Calculations on GeSi₇ [Pm, no. 6] (+2.4% uniaxial strain along [001]) with Tersoff (force field) yield an elastic strain energy of 5.088 meV atom⁻¹ and a uniaxial stress (tension positive) of 3.362 GPa.